Computed values

Calculations on monoclinic At3 Sr1 (P2_1/m, no. 11) with r2SCAN+rVV10 yield a volume per atom of 43.2 Å^3/atom. With r²SCAN, we obtain for LiLa2Pt4Si3 (P-4m2) a volume per atom of 18.2 Å^3/atom. With r2SCAN+U, we obtain for trigonal Cl6 In1 Li1 Np1 (P-31c, no. 163) a volume per atom of 30.3 Å^3/atom. With r²SCAN, we obtain for hexagonal Au1 Ca1 P1 (P6_3/mmc, no. 194) a G of 39.3 GPa, a Young's modulus of 101 GPa, a ν of 0.28, a crystallographic density Dx of 7.13 g/cm³, a bulk modulus −V(∂P/∂V) of 71.9 GPa and an A^U of 0.57. Calculations on monoclinic Cl4 Ge1 K1 Li1 (P2_1/m, no. 11) with r2SCAN + SOC yield a spin-splitting energy ΔE (VB) of 0.00 meV, a valence-band spin-splitting coefficient α of 0.00 eV Å, a magnitude of the conduction-band spin splitting of 0.00 meV and a CB spin-splitting coefficient α of 0.00 eV Å. Calculations on Rb2CdPaSe4 (P2/m) with r2SCAN+rVV10 yield an abs(m_spin) on Pa (SOC) of 0.90 μB. Calculations on tetragonal Ba1 Ni2 Sb1 Sn1 (P4/nmm, no. 129) with r²SCAN yield an antimony electric field gradient (Vzz) of 5.01 ×10²¹ V/m², a ηQ(Sb) of 0.00, a size of the Sb NMR quadrupolar coupling CQ of 65.8 MHz and a max. NQR freq. (Sb) of 19.7 MHz. With r²SCAN, we obtain for cubic Nb1 Pd1 Ta1 Ti1 (F-43m, no. 216) a volume per atom of 16.5 Å^3/atom. With r2SCAN+U, we obtain for tetragonal Fe1 O8 P2 Tl1 (I-4m2, no. 119) a magnetic moment per atom of 0.00 μB/atom. Calculations on orthorhombic Ag3 Au2 Zn1 (Cmmm, no. 65) with r²SCAN yield an unscreened free-electron (Drude) plasma energy of 8.36 eV, a minimum unscreened plasma energy over polarizations of 8.20 eV, a negative of the ratio of the real to the imaginary part of the permittivity at 633 nm of 3.6, an opaque-surface solar absorptance α_sol of 15 %, a visible light transmittance of a 10 nm film of 47 % and a width of the hyperbolic frequency range of 0.00 eV. With r2SCAN+rVV10, we obtain for tetragonal Bi4 Ca2 Pd3 (I4/mmm, no. 139) a formation energy from the elements of -0.59 eV/atom. Calculations on orthorhombic In3 Sb1 Te2 (Immm, no. 71) with r2SCAN+rVV10 yield an unscreened free-electron (Drude) plasma energy of 5.85 eV, a minimum unscreened plasma energy over polarizations of 5.50 eV, an energy of the lowest plasmon mode of 14.10 eV, an opaque-surface solar absorptance α_sol of 41 %, a visible light transmittance of a 10 nm film of 15 % and a width of the hyperbolic frequency range of 0.00 eV.